DFT results

1. RhO₂ in contact with GaAs(100): DFT-r2SCAN interfacial energy -1.96 J/m^2
2. Ru₂Si in contact with Ge(111): DFT-r2SCAN interfacial energy 0.64 J/m^2
3. NbIr₃ in contact with InGaAs₂(001): DFT-r2SCAN interfacial energy 1.32 J/m^2
4. ErAu2 on 3C-SiC(001): DFT-r2SCAN interfacial energy 1.94 J/m^2